At the HSE06-D3(BJ)//r2SCAN+rVV10 level, the etch step (*O)2Si(OH)2 + H2O(g) + H2O(g) → (*O)Si(OH)3 + *OH + H2O(g) (H2O breaking the Si-O back bond, with a second H2O as the proton's relay; once the site has reacted with 1 H2O) on amorphous SiO2 with 1.4 free OH per nm² (at the Si that starts bonded to O at 1.61, O at 1.62, O at 1.63 and O at 1.63 Å, whose 1.63 Å bond breaks, 1.45 nm² cell) (remark: not checked against measurements; one patch of a glass that a learned potential made; one site of one small amorphous model; the surface is metastable, as it has a lower form) shows a co-adsorption energy of the two reactant molecules (negative if bound) of -1.29 eV, a ΔE (separated reactants → separated products) of -0.16 eV, a ΔE$_{r}$ for the most favorable site identified (isolated reactants → isolated products) of -0.42 eV and an E(adsorbed products) − E(separated reactants) of -0.61 eV.
According to r2SCAN+rVV10//rev-vdW-DF2, the reaction HfNI3* → HfI3* + N* on Hf/N-terminated HfN(100) (remark: this method puts whole depositions too far uphill) has a reaction energy relative to isolated adsorbed species, without coadsorbate interactions of 2.76 eV.
According to rev-vdW-DF2, Al(CH3)2 adsorbed on Al-terminated NiAl(100) (remark: this method missed its lab check) has a formation energy E$_{f}$ with respect to solid aluminum and gaseous CH$_{4}$ and H$_{2}$ of 0.03 eV.
At the RPBE on r2SCAN geometries level, a single interstitial Be atom in a-Ru$_{50}$Ta$_{50}$ (seeded in the largest open-volume sites and relaxed, site-averaged) (remark: not checked against measurements; a learned potential made the glass) shows a dissolution energy relative to bulk Be of -0.53 eV and a solution energy at the transition state of the lowest-barrier hop (bulk Be reference) of 0.64 eV.
At the rev-vdW-DF2 level, the reaction Pt(CO)* → Pt* + CO* on Si-terminated PtSi(011) (axes b < a < c) precovered with 12.7 Pt per nm² (1.58 nm² surface supercell) (remark: the layer has a lower arrangement that the search missed; the barrier may be too high, as the path starts above the reactants' lowest state; the surface itself rearranges; counts from the reactant's rearranged layer; the top may be too high, as its layer is in a higher form than the reactant's; the layer is metastable) shows a d$_{TS}$(Pt-C), breaking bond of 2.67 Å, a ν‡ (magnitude of the imaginary frequency, fixed slab) of 66 cm^-1, a net charge on the adsorbate at the saddle point (Bader partitioning) of -0.67 e and a zero-point vibrational energy correction to the forward reaction barrier of -0.02 eV.
At the transition-state theory with Eckart tunneling on PW6B95-D3(BJ)//ωB97X-D3(BJ) level, the gas-phase abstraction Ru(cod)(CO)3 + Cl → Ru(cyclo[CH2CH2CHCHCH2CHCHCH])(CO)3 + HCl (cod: 1,5-cyclooctadiene) (remark: not checked against measurements; in ωB97M-V at 300 °C it's limited by collisions, so only an upper bound; overstated, as the saddle lies below the reactants) shows a log10 of the high-pressure-limit rate constant (cm³ molecule⁻¹ s⁻¹) at 100 °C of -9.4, a log10 of the high-pressure-limit rate constant (cm³ molecule⁻¹ s⁻¹) at 200 °C of -9.4, a log10 of the high-pressure-limit rate constant (cm³ molecule⁻¹ s⁻¹) at 300 °C of -9.3 and a log10 of the high-pressure-limit rate constant (cm³ molecule⁻¹ s⁻¹) at 400 °C of -9.3.
According to optB88-vdW on rev-vdW-DF2 geometries, an ordered monolayer of the alcohol C18H38O (R-OH → RO* + ½ H2, R = octadecyl) on bare Ta(110) substrate (2-molecule cell, 3.72 molecules/nm²) (remark: not checked against measurements) has a reaction energy per molecule relative to the uncoated surface and gas-phase molecules (negative = favorable) of -4.31 eV.
According to RPBE on rescaled PBEsol geometries, a free-standing 0.4 nm thick (111) film of Ni [Fm-3m] (2 atomic layers, 300 K, current along [1-21]) (remark: not checked against measurements) has a conductance per unit width in the ballistic limit (Fermi energy shifted by -0.2 eV) of 8.45 G₀/nm, a conductance per unit width in the ballistic limit (Fermi energy shifted by -0.1 eV) of 8.15 G₀/nm, a conductance per unit width in the ballistic limit (Fermi energy shifted by +0.1 eV) of 8.91 G₀/nm and a conductance per unit width in the ballistic limit (Fermi energy shifted by +0.2 eV) of 9.16 G₀/nm.
At the r2SCAN+rVV10 level, S/Ru(10$\bar{1}$0) with 1.1 S atoms nm⁻² adsorbed on the originally clean surface (surface unit cell of 0.92 nm²) (remark: r2SCAN+rVV10's magnetism here may be an artefact; this method missed its lab check on level shifts) shows a Φ of 4.86 eV and a shift in work function (ΔΦ) caused by the surface modification of 0.00 eV.
According to r2SCAN on HSE06 geometries, a pair made of substitutional F on the O site and substitutional Ca on the Al site ($\mathrm{F_{O}}$–$\mathrm{Ca_{Al}}$) in α-Al$_{2}$O$_{3}$ [R$\bar{3}$c, rhombohedral] (charge +1, spin 1/2, about C1 symmetry, nucleus: Ca with 5 O at 2.07 to 2.30 Å and 1 F at 2.10 Å, part of the defect, 4.06 Å from the atom with the most spin) (remark: the sign means little, as η is near 1) has a ⁴³Ca nuclear quadrupole coupling constant of 3.45 MHz.
According to r²SCAN, a pair made of a Zn monovacancy and substitutional Ga on the Zn site ($\mathrm{V_{Zn}}$–$\mathrm{Ga_{Zn}}$) in zinc blende ZnS [F$\bar{4}$3m, cubic] (lowest-energy structure on the migration pathway) (remark: not checked against measurements) has a V$_{rel}$ (q = -1, E$_{F}$ = VBM) of -8.4 Å^3 and a defect relaxation volume in charge state -1 at E$_{F}$ = E$_{CBM}$ of -17.8 Å^3.
At the DFT-LDA level, polar Pca2₁ ZrO$_{2}$ with cation-site fractions of 6.25% Sr and 12.5% Nb (unstressed, one Zr$_{26}$Nb$_{4}$Sr$_{2}$O$_{64}$ special quasi-random structure, single-domain, long axis labelled 1, positive 3 along the polarization relative to the fluorite parent phase) (remark: not checked against measurements) shows a piezoelectric coefficient e$_{33}$ of -1.43 C m⁻², a piezoelectric coefficient e$_{31}$ of -1.41 C m⁻², a piezoelectric coefficient e$_{32}$ of -2.05 C m⁻², a piezoelectric coefficient e$_{15}$ of -0.04 C m⁻² and a piezoelectric coefficient e$_{24}$ of 1.08 C m⁻².
According to LC-ωPBE-D3(BJ)/SMD//B3LYP-D4, the rupture of the silicon–silicon bond in a Si(SiH$_{3}$)F$_{2}$-SiH$_{3}$ cluster representing silicon by HO$_{2}$⁻ in aqueous medium without loss of the oxygen–oxygen bond (with 3 extra explicit water molecules and 1 M etchant, via an associative route) (remark: this method missed its lab check; the change with temperature is unreliable; another of the molecules may react from a side branch more easily) has a lg(k/s⁻¹) per bond from Eyring theory at 80 °C and c(etchant) = 1 mol/L of 2.6.
According to PBE0-D3(BJ)/SMD//B3LYP-D4, the aqueous cleavage of the Si-O bond of Si(OH)3-OZr(OH)3 (a cluster model of a silicate of Zr) by water (helped by H3PO4) (3 further explicit waters, etchant at 1 mol/L, associative path) (remark: this method missed its lab check; the change with temperature is unreliable; the metal has fewer neighbors than in many solids, so may react far more easily than its film; the metal may hold too few waters; forms with a further bridge, which can be much lower, were left out) has a lg(k/s⁻¹) per bond from Eyring theory at 80 °C and c(etchant) = 1 mol/L of 0.6 and a lg(k/s⁻¹) per bond from Eyring theory at 160 °C and c(etchant) = 1 mol/L of 2.8.
At the rev-vdW-DF2 on r2SCAN+rVV10 geometries level, the reaction Sc-O + HF → Sc-F + H-O of one molecule with one Sc-O bond in Sc$_{2}$O$_{3}$ glass (one typical site: 2.03 Å bond, attacked Sc with 6 O neighbors, leaving O with 4 Sc neighbors, angles to the bond 92°, 98° and 119°) (remark: the same calculation in r2SCAN+rVV10 missed its lab check on reaction energies; a learned potential made the glass; other bonds change too; the search is unsure in glasses with a metal; the molecule falls apart with no barrier; the attacked bond doesn't fully break; includes a lasting rearrangement of the glass) shows an overall reaction energy from the free gas molecule and guest-free glass to the product (negative if downhill) of 0.06 eV.
According to r²SCAN, Ga on Hf's site next to Ta on Hf's site in HfZrO4 [Pc] (an ordered alloy, in its lowest form at each charge) (remark: not checked against measurements) has a V$_{rel}$ (q = -2, E$_{F}$ = VBM) of 4.4 Å^3, a defect relaxation volume in charge state -2 at E$_{F}$ = E$_{CBM}$ of 0.2 Å^3, a biaxial strain coefficient of the formation energy ((001) plane, tensile strain positive) in charge state -2, Fermi energy at the valence-band maximum of -187 meV/% and a strain derivative of the defect formation energy under uniaxial tension along [100], charge state -2, Fermi level at the VBM of -88 meV/%.